Computed values

We ran optB88-vdW on neutral Rb_Ca in Ca1 Cl3 Rb1 (R3c) (40-atom supercell) and found that its cell spin magnetic moment is 0.957 μB and its maximum local spin moment is 0.101 μB.

When neutral v_W (site 3 of 4) in V5 W11 (P4/mmm) (in the tungsten-rich limit, using a cell of 32 atoms) is calculated with PET-MAD-S 1.6 (machine-learned potential), the defect formation enthalpy ΔHf is 4.08 eV.

We ran GGA-PBEsol on neutral Gd_Sr in Gd1 O6 Ru1 Sr2 (P2_1/c) (40-atom supercell) (remark: not the ground state) and found that its cell spin magnetic moment is 46 μB and its maximum local spin moment is 6.896 μB.

When beta′-MoO3 (P2_1/c) is calculated with DFT-LDA (remark: doubtful: it includes the strain energy of another functional's geometry), the ΔHf is -2.31 eV per atom. As measured, MoO3 (molybdite, Pnma) has a formation enthalpy of -745.2 kJ/mol (298 K).